DFT results

Compound & Symmetry & System & Functional & Result \\
\hline
Ti2CuPd5 & I4/mmm, #139 & (001) plane strained biaxially by -3.6% & CHGNet 0.3.0 (machine-learned potential) & lowest optical phonon at the zone centre (negative if imaginary) 22.79 cm⁻¹ \\
HIrSSe & R3m, #160 & - & DFT-PBEsol & elastic constant C13 20.41 GPa; elastic constant C33 53.90 GPa; elastic constant C44 3.38 GPa; Poisson's ratio (Hill average) 0.342 \\